Within RPBE, Os-Al divacancy in Os2Al3 in I4/mmm (remark: the same calculation in r2SCAN missed its lab check on diffusion in compounds; uses lower magnetic states in which it wasn't relaxed) is found to have an effective formation energy (stoichiometric crystal at 300 °C) of 3.01 eV.
a single rhodium atom adsorbed on the Al/Rh-terminated (110) face of RhAl in the CsCl structure (ideal, unreconstructed surface) was studied in DFT (PBEsol) (remark: not checked against measurements; uses lower magnetic states in which it wasn't relaxed), where its effective formation energy (against the bulk, stoichiometric crystal at 300 °C) equals 2.19 eV.
Within RPBE, the Al adatom on Al-terminated D023 Al3Zr(103) (most stable bulk-truncated termination) (remark: not checked against measurements; this ideal face wouldn't be stable in equilibrium) is found to have an effective formation energy (against the bulk, stoichiometric crystal at 300 °C) of 0.06 eV.
Al vacancy in Zr4Al3 in P6/mmm was studied in DFT (PBEsol) (remark: the same calculation in r2SCAN missed its lab check on diffusion in compounds), where its effective formation energy (stoichiometric crystal at 300 °C) equals 2.05 eV.